Simulation summary

lone HCl molecule on free-standing graphene with a one-ring nanopore of six missing atoms, chemisorbed, molecule dissociated by r2SCAN+rVV10 (remark: one such state, which may not be the lowest) -> largest displacement of an atom of the sheet 0.09 Å, net spin moment 0.00 μB, size of the largest atomic moment that opposes the main one (in its PAW sphere) 0.56 μB, size of the largest atomic moment (in its PAW sphere) 0.56 μB
ZrB₂ (zirconium diboride) in #191, structure type AlB₂, tensile axis ∥ [0001], other σ_ij = 0 by r²SCAN -> true tensile stress (at 30% tensile strain) 55.1 GPa, true tensile stress (at 32.5% tensile strain) 55.1 GPa, true tensile stress (at 35% tensile strain) 54.5 GPa, true tensile stress (at 37.5% tensile strain) 53.7 GPa
Al₀.₂₅Ga₀.₇₅N with Si₃N₄ films on its polar faces, Si atom (bonded to 3 N at 1.79 to 1.86 Å and 1 Ga at 2.47 Å; 1.6 Å from the defect's centre; 0.8 Å into the amorphous Si3N4 from the interface at the N face (000-1) of Al0.25Ga0.75N) at an N vacancy (charge -1; 0.8 Å into the Al0.25Ga0.75N from the interface at the N face (000-1) of Al0.25Ga0.75N) in a stack by PBEsol ΔSCF on HSE06 geometries (remark: atoms' shifts narrowly missed their lab check; one small model of the interface; the frozen core made Si's shifts 12% too large in test molecules) -> core-level Si 2p binding-energy shift (relative to the same atom without the defect) -0.98 eV, initial-state part of the Si 2p shift (relative to the same atom without the defect) -0.44 eV, final-state (screening) part of the Si 2p shift (relative to the same atom without the defect) -0.54 eV
Ru (ruthenium metal) in #225, Cd_Ru at the (111) CTB by RPBE on r2SCAN geometries (remark: not checked against measurements; the reference site may not be converged) -> segregation energy (on the site nearest the fault plane, negative if bound) 0.381 eV, segregation energy (on the lowest site near the fault, negative if bound) -0.086 eV
zinc blende Ge₀.₅Si₀.₅ in #216, Feᵢ, ordered model, q = +1, spin moment 3 μ_B, without phonon-carrier scattering, n_def = 1×10²⁰ cm⁻³ by r2SCAN + T-matrix and Boltzmann transport (remark: this method missed its lab check on dopants that give free carriers; leaves out scattering by the defect's spin or reorientation; rough, as its electronic state depends on the k-points; the real, disordered material conducts heat much less well) -> mean phonon-defect scattering rate (0.5 THz) 0.010 ns⁻¹, mean phonon-defect scattering rate (1 THz) 0.21 ns⁻¹, mean phonon-defect scattering rate (1.5 THz) 2.1 ns⁻¹, mean phonon-defect scattering rate (2 THz) 75 ns⁻¹, mean phonon-defect scattering rate (3 THz) 55 ns⁻¹, mean phonon-defect scattering rate (4 THz) 59 ns⁻¹
non-crystalline Ga₂O₃, O atom (bonded to 3 Ga; 2.36 Å from the defect) at an O vacancy with one H 2.6 Å away (charge -1; as H on metal; the missing O was bonded to 4 Ga; the metals nearest to the vacant site are Ga at 1.5 Å, Ga at 1.8 Å, Ga at 2.3 Å, Ga at 2.3 Å and Ga at 3.3 Å) by r²SCAN (remark: such values missed their lab check; a learned potential made the glass; metals trap two of the electrons) -> quadrupole coupling C_Q of ¹⁷O 4.34 MHz, field-gradient asymmetry η 0.43
amorphous In-Ga-Zn-O (In:Ga:Zn = 2:3:1), O atom (bonded to 3 Ga; to 1 In and 3 Ga without the defect; 3.48 Å from the defect) at an O vacancy holding one H (charge +1; as H on metal; the missing O was bonded to 1 In, 2 Ga and 1 Zn; nearest metals Ga at 2.0 Å, Zn at 2.1 Å, In at 2.3 Å, Ga at 2.4 Å and Ga at 3.4 Å) by LAK on r2SCAN geometries (remark: such values missed their lab check; a learned potential made the glass; includes a lasting rearrangement of the glass) -> quadrupole coupling C_Q of ¹⁷O 3.70 MHz
the gas-phase abstraction Pt(MeCp)(CH3)3 + NH2 → Pt(cyclo[C(CH2)CHCHCHCH])(CH3)3 + NH3 by ωB97X-D3(BJ) -> reaction entropy at 298 K and 1 bar -0.5 J/(mol K)
sinoite (disilicon dinitride oxide), Ni_Si, charge +1, spin 5/2, about C1 symmetry, nucleus: Ni with 1 O at 1.75 Å and 3 N at 1.85 to 1.89 Å, part of the defect and with the most spin by DD-PBE0 on HSE06 geometries -> net spin on the atom (in its Voronoi cell) 1.999 electrons
SnF₄ (bulk) in I4/mmm, etch reaction SnF4(s) + 2 NH3(g) → SnF4(NH3)2(g) by RPBE//r2SCAN+rVV10 (remark: only r2SCAN+rVV10 has a lab check's verdict) -> overall reaction energy per atom removed -1.36 eV
antipolar Pbca Hf₀.₅Zr₀.₅O₂ co-doped with 3.12% Al and 3.12% Gd on the cation sublattice and charge-compensated by 1.56% vacancies on the O sublattice, fully relaxed Hf₁₅Zr₁₅AlGdO₆₃ supercell, one special quasi-random structure by PBEsol (remark: not checked against measurements) -> shortest edge of the pseudocubic cell 5.014 Å, middle edge of the pseudocubic cell 5.069 Å, longest edge of the pseudocubic cell 5.227 Å
zinc blende gallium(III) phosphide, Mo_Ga, N↑ − N↓ equivalent to 2 μB at q = +1 and 1 μB at q = 0 by DD-r2SCAN -> mass-weighted displacement ΔQ between the charge states (+1/0) 1.02 amu^½ Å, largest displacement of an atom between the charge states (+1/0) 0.03 Å
W (tungsten) in #229, random substitution of tungsten by ruthenium, mean over directions with stationary atoms, 12.0 defects for every 100 sites of the host lattice by LDA + Kubo-Greenwood on PBEsol geometries -> residual resistivity 31.5 μΩ cm, residual resistivity per defect concentration 2.6 μΩ cm per % of sites
bare m-ZrO₂(1̄11) surface, Cl atom (bonded to 2 Zr of the surface) of the adsorbed product of the step TiCl3* → TiCl2* + Cl* (earlier: TiCl4 dissociates at its bond to Cl), adsorbate coverage of 0.75 per nm² by r2SCAN+rVV10 (remark: the product may have lower forms) -> shortest bond length Cl-Zr (to the surface) 2.54 Å, longest bond length Cl-Zr (to the surface) 3.13 Å, height above the adsorbate-free surface's top heavy atom 0.9 Å
CH₃CH₂C(O)CHCCCH(a) → CH₂CH₂C(O)CHCCCH(a) + H(a) on the Ir(100) facet by RPBE//rev-vdW-DF2 (remark: not checked against measurements) -> reaction energy (each species adsorbed separately) -0.13 eV
NiAl (nickel monoaluminide) in #221, random substitution of aluminum by germanium, 11.8 defects per 100 lattice sites, i.e. 24% of the Al sublattice, static lattice, directionally averaged by PBEsol + Kubo-Greenwood -> residual resistivity 6.6 μΩ cm, residual resistivity per defect concentration 0.56 μΩ cm per % of sites
the reaction Co(acac)3* → Co(CH3C(O)CHC(CH2)O)(acac)2* + H* on Co/Si-terminated CoSi(100) precovered with 1.9 N(CH3)2 per nm², 1.56 nm² cell, acac: acetylacetonate by optB88-vdW//rev-vdW-DF2 (remark: the same calculation in rev-vdW-DF2 missed its lab check on clean surfaces' barriers) -> activation barrier from the adsorbed reactant 0.59 eV, energy of the transition state less that on the clean surface, both relative to the gas 0.73 eV
shorted capacitor of tetragonal (P42/nmc) ZrO2 (100) between O-ended IrO2(100) electrodes, 8 cation planes thick, clamped to the polar phase's lattice, pseudocubic indices, fourfold axis in the plane along the polar phase's long axis, rutile IrO2 strained to fit the film, single domain by spin-polarized r2SCAN+rVV10 on geometries relaxed without spin (remark: not checked against measurements; an electrode reconstructed in the reference capacitor; an interface reacted in the reference capacitor; the film didn't stay polar in the reference capacitor) -> energy relative to the same capacitor with a film that started polar -1 meV per formula unit
amorphous indium-zinc oxide (2:1 In:Zn), O atom (bonded to 3 In and 1 Zn; 2.69 Å from the defect) at interstitial H (charge -1; as H on metal; nearest metals Zn at 1.6 Å, Zn at 2.4 Å, In at 2.7 Å, In at 3.3 Å and In at 3.4 Å) by LAK on r2SCAN geometries (remark: such values missed their lab check; a learned potential made the glass; usually not the lowest form at this charge) -> quadrupole coupling C_Q of ¹⁷O -1.58 MHz
non-crystalline In₂O₃, O atom (neighbours In at 2.17 Å (which has 6 O), In at 2.18 Å (6 O), In at 2.29 Å (6 O), In at 2.37 Å (6 O)), melt-quench model no. 5, without defects by r²SCAN (remark: not checked against measurements; a learned potential made the glass) -> initial-state O 1s binding-energy shift (relative to its element's mean in the defect-free film) -0.45 eV
Al in Fm-3m, F-O pair (F off-centre on a vacant Al site and interstitial O), 108-site supercell, 2.67 Å apart, sharing no host neighbours, F beside 3 Al, O beside 3 Al by RPBE on rescaled r2SCAN geometries (remark: not checked against measurements; may include binding to the vacancy beside F; the interaction reaches far, so further shells and periodic images may matter) -> binding energy (positive if they attract) 0.251 eV
antipolar o-Hf₀.₅Zr₀.₅O₂ (Pbca) with 6.25% Mg cation substitution compensated by 3.12% vacancies on the O sublattice, in-plane cell vectors of the polar phase's (111) plane scaled by -2% biaxial strain, own orientation of lowest energy, one special quasi-random Hf₁₅Zr₁₅Mg₂O₆₂ cell by r²SCAN (remark: not checked against measurements) -> shortest edge of the pseudocubic cell 4.988 Å, middle edge of the pseudocubic cell 5.067 Å, longest edge of the pseudocubic cell 5.191 Å
reaction Cu(P(CH3)3)(Cp)* → Cu(P(CH3)3)* + (Cp)* on Al-terminated θ-CuAl2(001) precovered with 3.3 (Cp) per nm², periodic surface cell of 1.83 square nanometres by optB88-vdW//rev-vdW-DF2 (remark: the same calculation in rev-vdW-DF2 missed its lab check on clean surfaces' barriers; the barrier may be far too high, as the path may not begin at the reactant's lowest pose; the surface itself rearranges; the layer rearranges into a higher form than its reference, and a lower one may exist; the search may have missed a lower arrangement of the layer; any barrier to entering the layer is left out) -> energy of the transition state relative to the gas-phase reactant -0.63 eV
hydroxyl-covered monoclinic HfO₂(1̄11) with OH densities of 2.3 nm⁻² (terminal) and 2.3 nm⁻² (bridging), N atom (bonded to 2 H and C, and to Hf of the surface; donating an H bond to O) of intact adsorbed tBuNH2, adsorbate coverage of 0.76 per nm² by r2SCAN on r2SCAN+rVV10 geometries -> Bader charge of N (ground state) -1.26 e, Bader charge of N (with the core hole, counting its charge) -1.27 e, adsorbate's gain of Bader electrons with the core hole (which overstates the charge transfer) 0.17
reconstructed C54 TiSi₂(001) slab with 0.6 S per nm² adsorbed, removal of one surface atom as Ti(g), in-plane supercell area: 1.57 nm2 by RPBE//r2SCAN+rVV10 (remark: not checked against measurements; a rebuilt layer, which a real surface needn't reach; an upper bound) -> removal energy (at the easiest site found, with any ligands taken from the surface) 7.20 eV
a-Si₃N₄ with F and NH (rearranged) plus 6.9 adsorbed HF per nm², removal of one surface atom as SiF4(g), in-plane supercell area: 1.16 nm2 by HSE06//r2SCAN+rVV10 (remark: not checked against measurements; a rebuilt layer, which a real surface needn't reach; an upper bound; one patch of a glass that a learned potential made) -> removal energy (at the easiest site found, with any ligands taken from the surface) 3.32 eV
non-crystalline Ti₃₆Al₂₄C₄₀, structure obtained by quenching the liquid by PBEsol (remark: some light atoms bonded to each other; not fully relaxed; a learned potential made the glass) -> density 3.98 g/cm³
ScAl in Pm-3m, Fe on Sc's site, rich limits set by the pure elements or spontaneous vacancies, ignoring other compounds by optB86b-vdW on r2SCAN geometries (remark: not checked against measurements; may not be converged with the cell's size) -> solution energy (Sc-rich, Fe from bulk Fe) 1.36 eV, solution energy (Al-rich, Fe from bulk Fe) 0.40 eV
amorphous GeS2, reaction S-S + H2 → S-H + H-S of one molecule with one S-S bond, at one 2.06 Å bond picked for a low transition state, for a low product and as typical, with the attacked S bonded to 1 S and 1 Ge, and the leaving S to 1 S and 1 Ge at an angle of 101° to the bond by PBE0-D3(BJ) on r2SCAN+rVV10 geometries (remark: not checked against measurements; a learned potential made the glass) -> energy of the molecule beside the bond before it reacts (relative to the free gas and the empty glass) -0.15 eV
rhombohedral LaAlO3 in R-3c, interstitial Co, in the lowest form on its migration path by r²SCAN (remark: rough, as the host's stress is far from linear; a rival form or path lies close; the supercell may bias an open shell's anisotropy; depends on the cell's size; not checked against measurements) -> lowest principal value of the elastic dipole (positive if it expands the crystal) (charge 0) 11.0 eV, middle principal value of the elastic dipole (positive if it expands the crystal) (charge 0) 14.7 eV, highest principal value of the elastic dipole (positive if it expands the crystal) (charge 0) 21.3 eV
gaseous BMe2(CH2Ph), name: (benzyl)dimethylborane by G0W0@ωB97X-D3(BJ)//ωB97X-D3(BJ) -> binding energy of occupied level 1 (counted from the highest, with levels of like energy grouped) 8.6 eV, binding energy of occupied level 2 (counted from the highest, with levels of like energy grouped) 9.1 eV, binding energy of occupied level 3 (counted from the highest, with levels of like energy grouped) 11.1 eV, binding energy of occupied level 4 (counted from the highest, with levels of like energy grouped) 11.9 eV, binding energy of occupied level 5 (counted from the highest, with levels of like energy grouped) 12.2 eV, binding energy of occupied level 6 (counted from the highest, with levels of like energy grouped) 12.5 eV
aqueous oxidation of the Si-H bond of Si(SiH₃)₂(OH)-H (a cluster model of silicon) by H₂O₂ with NH₃, +3 explicit H2O, [preassociated etchant] = 1 M, stepwise oxidation by ωB97M-V/SMD//B3LYP-D4 (remark: this method missed its lab check) -> electronic energy of the reactant complex relative to the separated reactants -43.1 kJ/mol, electronic energy of the first transition state relative to the separated reactants (Si-O forms and H transfer) -14.6 kJ/mol, electronic energy of the intermediate relative to the separated reactants (adduct) -36.9 kJ/mol, electronic energy of the second transition state relative to the separated reactants (H-O forms, Si-H breaks and O-O breaks) 38.8 kJ/mol, electronic energy of the product complex relative to the separated reactants -477.2 kJ/mol